Compound	Case	Method	Remark	C_Q(¹⁷O) [MHz]
amorphous InGaZnO4 of low density (4.75 g/cm³)	O atom (bonded to 2 Ga and 1 Zn; 3.10 Å from the defect) at interstitial H (charge -1; as a hydroxyl; nearest metals Ga at 2.4 Å, Zn at 2.6 Å, In at 2.6 Å, Ga at 3.0 Å and Ga at 3.1 Å)	LAK on r2SCAN geometries	such values missed their lab check; a learned potential made the glass; metals trap two of the electrons, and in HSE06 such forms are almost never as stable as charge +1; includes a lasting rearrangement of the glass; the sign means little, as η is near 1	-4.77